formula; symmetry; system; method; strain energy per atom [meV atom⁻¹]; average in-plane stress (tensile positive) [GPa]
Sb₁₀Te₃; No. 166; (0001) biaxial strain, ε = +1.5%; PET-OMat-S (machine-learned potential); 2.789; 0.952
In2Ga3AlAs6; P3m1; +1% biaxial strain in the (0001) plane, other dimensions held; DFT-PBEsol; 2.142; 1.465
SrTiO₃; No. 160; (112̄0) biaxial strain, ε = +0.75%; DFT-PBE; 0.958; 1.947
Ta₂O₅; No. 55; (001) biaxial strain, ε = -2%; SevenNet-l3i5 (machine-learned potential); 1.096; -1.030